First-principles data

| Crystal | Space group | System | Method | Result |
|---|---|---|---|---|
| Sb2SiTe4 | #166 | - | r2SCAN+rVV10 | calculated band gap 0.2 eV |
| BaMg4Si3 | #123 | (101)-oriented surface | DFT (r2SCAN) | work function 2.2 eV |
| Gd2MoO6 | #15 | - | DFT (r2SCAN) | formation energy -3.1 eV per atom |
| KCuNb3O9 | #30 | - | r2SCAN+U | volume 12 Å³ per atom |